{"formula": "tetragonal AlInSiSe4", "sg": "I-4", "xc": "DFT (r2SCAN)", "formation enthalpy [eV per atom]": -0.7}
{"formula": "BaGa2Se4", "sg": "Cccm", "xc": "DFT (r2SCAN)", "mass density [g/cm3]": 4.78, "energy above the lowest-energy combination of other phases [meV/atom]": -37, "cohesive energy per atom [eV per atom]": 3.83, "lab value": "density = 4.78 g/cm³ (SrAl2Se4 type, directly measured density)"}
{"formula": "Co2IBr5", "sg": "Fdd2", "xc": "r2SCAN+rVV10", "magnetic moment [Bohr magnetons per atom]": 0.0}
{"formula": "UNb2O8", "sg": "Cmm2", "xc": "DFT (r2SCAN)", "calculated bandgap [eV]": 1.8}